Calculated properties

| Compound | Symmetry | Case | Theory | Longest distance from Cu to its first shell of neighbours [Å] | Strain normal to the (001) plane [%] |
|---|---|---|---|---|---|
| AgCuGa2Te3S | Cm, monoclinic | (001) plane strained biaxially by +3% | r2SCAN | 2.278 | -3.666 |